formula, space group, case, theory, computed band-gap energy [eV]
rhombohedral Sn3PtS8, "R-3m, No. 166", +1.6% biaxial strain parallel to (0001), HSE06@PBE, 1.8